{"compound": "alpha-aluminum oxide", "system": "H_{i}-Zr_{Al}, charge -1, spin 1/2, about C1 symmetry, nucleus: Zr with 1 H at 1.77 Å and 6 O at 2.07 to 2.22 Å, part of the defect and with the most spin", "method": "DFT-HSE06", "Voronoi spin population of the atom [electrons]": 0.652, "s contribution to the site's PAW-sphere spin magnetisation [electrons]": 0.054, "net p-electron spin within the atom's projector augmented-wave sphere [electrons]": -0.001, "d-projected spin magnetization within the atom's PAW sphere [electrons]": 0.536, "N_f↑ − N_f↓ in the atom's PAW sphere [electrons]": 0.001}
{"compound": "ordered Hf0.5Zr0.5O2", "space_group": "Pc", "system": "H_{i}-W_{Hf}, polar orthorhombic phase, Hf and Zr in alternate (001) planes, charge +1, spin 1, about C1 symmetry, nucleus: W with 7 O at 2.03 to 2.21 Å and 1 H at 2.41 Å, part of the defect and with the most spin", "method": "PBEsol on HSE06 geometries", "Voronoi spin population of the atom [electrons]": 1.389}
{"compound": "3C-silicon carbide", "space_group": "F-43m", "system": "point defect W_{Si}, 3C polytype, charge 0, spin 1, about Td symmetry, nucleus: C with 4 Si at 1.89 Å, 3.61 Å from the atom with the most spin, mean of 12 alike", "method": "r2SCAN on HSE06 geometries", "Voronoi spin population of the atom [electrons]": 0.001}
{"compound": "rutile tin dioxide", "system": "point defect Ir_{Sn}, charge +2, spin 1/2, about D2h symmetry, nucleus: Sn with 6 O at 2.05 to 2.12 Å, 3.22 Å from the atom with the most spin, mean of 2 alike", "method": "DD-PBE0 on HSE06 geometries", "Voronoi spin population of the atom [electrons]": -0.002}
{"compound": "AlN (aluminum nitride)", "system": "Ca_{Al}-C_{N}, charge +1, spin 1/2, about Cs symmetry, nucleus: Ca with 3 N at 2.17 to 2.23 Å and 1 C at 2.31 Å, part of the defect, 2.23 Å from the atom with the most spin", "method": "r2SCAN on HSE06 geometries", "remark": "this charge is never the stable one", "Voronoi spin population of the atom [electrons]": 0.048}
{"compound": "monoclinic zirconium dioxide", "space_group": "P21/c", "system": "Sr_{Zr}-F_{O}, charge 0, spin 1/2, on the O site with 3 Zr at a mean 2.09 Å, about C1 symmetry, nucleus: F with 2 Zr at 2.09 to 2.23 Å and 1 Sr at 2.30 Å, part of the defect, 3.1 Å from the atom with the most spin", "method": "r2SCAN on HSE06 geometries", "remark": "this charge is never the stable one", "Voronoi spin population of the atom [electrons]": 0.000}
{"compound": "monoclinic InGaZnO4 (IGZO)", "space_group": "P2/m", "system": "point defect Re_{Ga}, Ga and Zn ordered in rows, charge +2, spin 1, about Cs symmetry, nucleus: In with 6 O at 2.13 to 2.25 Å, 3.69 Å from the atom with the most spin, mean of 2 alike", "method": "DFT-HSE06", "Voronoi spin population of the atom [electrons]": 0.005, "s contribution to the site's PAW-sphere spin magnetisation [electrons]": 0.002, "net p-electron spin within the atom's projector augmented-wave sphere [electrons]": 0.003, "d-projected spin magnetization within the atom's PAW sphere [electrons]": 0.001}
{"compound": "sinoite (disilicon dinitride oxide)", "system": "P_{Si}-Al_{Si}, charge +1, spin 1/2, about C1 symmetry, nucleus: Si with 1 O at 1.61 Å and 3 N at 1.70 to 1.77 Å, 1.77 Å from the atom with the most spin", "method": "PBEsol on HSE06 geometries", "Voronoi spin population of the atom [electrons]": -0.004}
{"compound": "GaAs (gallium arsenide)", "system": "V_{As}-Si_{Ga}, charge +1, spin 1/2, about Cs symmetry, nucleus: Ga with 3 As at 2.49 to 2.59 Å, 3.73 Å from the atom with the most spin, mean of 2 alike", "method": "PBEsol on HSE06 geometries", "remark": "this charge is never the stable one", "Voronoi spin population of the atom [electrons]": 0.046}
{"compound": "hexagonal La2O3", "space_group": "P-3m1", "system": "Mn on La's site, charge 0, spin 2, about C1 symmetry, nucleus: Mn with 4 O at 1.89 to 1.93 Å, part of the defect and with the most spin", "method": "DD-PBE0 on HSE06 geometries", "Voronoi spin population of the atom [electrons]": 3.811}
{"compound": "InP (indium phosphide)", "system": "V_{In}-Se_{P}, charge -1, spin 1/2, about Cs symmetry, nucleus: P with 4 In at 2.56 to 2.57 Å, 4.05 Å from the atom with the most spin", "method": "DD-PBE0 on HSE06 geometries", "Voronoi spin population of the atom [electrons]": 0.041}
{"compound": "monoclinic HfO2", "space_group": "P21/c", "system": "F on O's site next to Nb on Hf's site, charge 0, spin 1, on the O site with 3 Hf at a mean 2.08 Å, about C1 symmetry, nucleus: Hf with 7 O at 2.05 to 2.26 Å, 3.35 Å from the atom with the most spin", "method": "r2SCAN on HSE06 geometries", "Voronoi spin population of the atom [electrons]": 0.009}